First-principles data

Q: What does DD-RSH-CAM give for germanium incorporated on the aluminum sublattice in rhombohedral AlLaO₃?
A: The Ge–O nearest-neighbour bond length for charge +1 is 1.88 angstrom, the displacement of Ge from the lattice site in charge state +1 is 0.00 angstrom, the Ge–O nearest-neighbour bond length for charge -1 is 2.10 angstrom and the displacement of Ge from the lattice site in charge state -1 is 0.01 angstrom.